First-principles data

TASK run on Y on Hf's site near the interface of amorphous HfO2 on amorphous InGaZn4O7, 0.7 Å into the amorphous HfO2 from interface 1, at a site bonded to 5 O (remark: one site in one model; shallow levels aren't counted) finished: equilibrium trap charge state with E_F at E_v of a-InGaZn4O7 = 1 e, stable charge state at the CBM of amorphous InGaZn4O7 = -1 e